Compound  System  Functional  Remark  Stable charge state throughout the Si band gap [e]
interstitial O near the interface of HfO2/SiO2 on Si(001)  0.6 Å into the Si from interface 1, the upper (001) face of Si against SiO2, bonded to 2 Si at charge 0, bonded to 2 Si at charge -2  r2SCAN  one site in one model; shallow levels aren't counted  0.00